{"compound": "α-cristobalite SiO2(101) with 4.9 single silanols per nm²", "system": "band of the antisymmetric C-H stretch of CH3 bonded to N (the highest in wavenumber of 3 such; 3 modes per cell) at the reacting site after the step Hf-O-H* + SiH(NMe2)3 → Hf-O-SiH(NMe2)2* + HNMe2 (earlier: HfCl4 binds at O-H and loses Cl as HCl, then H2O replaces the grafted group's Cl with OH, releasing HCl (three times)), 1.6 nm² cell", "method": "rev-vdW-DF2", "remark": "such values missed their lab check in r2SCAN+rVV10; the product may have lower forms", "intensity-weighted band center in the harmonic approximation [1/cm]": 3032}
{"compound": "clean (111) surface of copper", "system": "O atom (bonded to P, and to Cu of the surface) of intact adsorbed POCl3, adsorption density 1.14 nm⁻²", "method": "r2SCAN+rVV10", "remark": "at best metastable, as a reacted form is lower", "internuclear distance of the oxygen-phosphorus bond [angstrom]": 1.47, "bond length between adsorbate O and surface Cu [angstrom]": 2.20, "height relative to the topmost heavy atom of the surface before adsorption [angstrom]": 2.3}
{"compound": "gas-phase formation of Nb(PH2)F4 and HF from NbF5 and PH3 by protonolysis", "method": "ωB97X-D3(BJ)", "internuclear separation of the reacting Nb–F bond in the first reactant [angstrom]": 1.87, "Mayer bond order (MBO) of the reactive Nb–F bond in the first reactant": 0.93, "Nb partial charge in the first reactant (Hirshfeld scheme) [e]": 1.16, "length of the reacting H–P bond in the second reactant [angstrom]": 1.42, "H–P Mayer bond order in the second reactant (reacting bond)": 0.98}
{"compound": "monoclinic ZrO2", "system": "carbon-calcium pair (C_O–Ca_Zr), charge -1, spin 1/2, on the O site with 3 Zr at a mean 2.09 Å, about C1 symmetry, nucleus: O with 3 Zr at 2.06 to 2.10 Å, 2.77 Å from the atom with the most spin", "method": "HSE06 hybrid DFT", "p contribution to the site's PAW-sphere spin magnetisation [electrons]": 0.021}
{"compound": "the aqueous cleavage of the Si-N bond of Si(NHSiH3)F2-NHSiH3 (a cluster model of silicon nitride) by H2F3⁻", "system": "3 further explicit waters, etchant at 1 mol/L, associative path", "method": "ωB97M-V/C-PCM//B3LYP-D4", "remark": "this method missed its lab check; the change with temperature is unreliable; rough, as its top isn't a saddle; ωB97M-V's Si-N barriers are far below those from measured etch rates", "log10(k_Eyring/s⁻¹) per bond at 80 °C with 1 mol/L etchant": 3.3}
{"compound": "amorphous Ga-Zn oxide (Ga:Zn = 1:2)", "system": "Zn atom (bonded to 4 O; 3.45 Å from the defect) at interstitial H (charge -1; as a hydroxyl; nearest metals Zn at 2.2 Å, Zn at 2.4 Å, Zn at 2.4 Å, Zn at 2.5 Å and Zn at 2.6 Å)", "method": "r2SCAN meta-GGA", "remark": "not checked against measurements; a learned potential made the glass; metals trap two of the electrons, and in HSE06 such forms are almost never as stable as charge +1; includes a lasting rearrangement of the glass; without the cell's charged background, about 0.2 eV higher per unit of positive charge; with the core hole its sign may differ", "Zn 1s binding energy shift without final-state effects, relative to the Zn average in the defect-free film [eV]": -0.36, "Zn 1s BE shift (initial state only, same atom, defective minus pristine) [eV]": -0.14}
{"compound": "gas-phase silylation Ni(Me-amd)2 + Si2H6 → Ni(Me-amd)(SiH3) + SiH3N(C(CH3)(NCH3))(CH3)", "system": "Me-amd: N,N'-dimethylacetamidinate", "method": "ωB97X-D3(BJ)", "remark": "spin-contaminated", "entropy change at 298 K and 1 bar from the separated reactants to the singlet activated complex of step 1 of 2 [J/(mol K)]": -174.4, "ZPE(TS) − ΣZPE(separated reactants) for step 1 of 2 on the singlet path [kJ/mol]": 6.8}
{"compound": "the reaction SiF2I2* → SiF2I* + I* on Si/Ti-terminated C54-TiSi2(131) (axes a < b < c)", "method": "harmonic transition-state theory on RPBE//rev-vdW-DF2", "remark": "it probably has a faster way to split; no saddle, as the path falls straight to the products; a reactant or product has no intact minimum", "log10 of the site-normalized backward rate constant in s⁻¹ at unit coverages, 300 °C": 0.6}